First-principles data

| Compound | Space group | System | Theory | Result |
|---|---|---|---|---|
| C3H6N8 | P-1 | (001) biaxial strain, ε = +2% | rVV10 | energy relative to the unstrained cell 0.956 meV/atom; mean in-plane stress, positive in tension 0.851 GPa |
| PbMg3SrN4 | Cm | uniaxial strain ε = +3% along [001] | DFT-PBEsol | energy relative to the unstrained cell 3.033 meV/atom; uniaxial stress, positive in tension 2.365 GPa |
| ZnCd3SSe3 | P3m1 | uniaxial strain ε = +1.5% along [1-100] | Stillinger-Weber (force field) | energy relative to the unstrained cell 1.586 meV/atom; uniaxial stress, positive in tension 1.331 GPa |
| SnCuNi2 | Fm-3m | uniaxial strain ε = +0.75% along [001] | SevenNet-l3i5 (machine-learned potential) | energy relative to the unstrained cell -0.054 meV/atom; uniaxial stress, positive in tension -0.186 GPa |
| Cs6TeSO8F2 | F-43m | +3% (111) biaxial strain, out-of-plane dimension fixed | DFT (r2SCAN) | energy relative to the unstrained cell 6.099 meV/atom; mean in-plane stress, positive in tension 1.441 GPa |
| Na3Sc3Ga2N6 | P-6 | +0.8% biaxial strain in the (0001) plane | DFT-PBEsol | energy relative to the unstrained cell 0.785 meV/atom; mean in-plane stress, positive in tension 1.314 GPa |
| SnGa2Te | I-42d | +3% [100] uniaxial strain, lateral dimensions fixed | DFT-PBEsol | energy relative to the unstrained cell 4.865 meV/atom; uniaxial stress, positive in tension 1.855 GPa |
| ordered HgS0.25Te0.75 | P-43m | (001) biaxial strain, ε = -0.75% | DFT-PBEsol | energy relative to the unstrained cell 0.392 meV/atom; mean in-plane stress, positive in tension -0.278 GPa |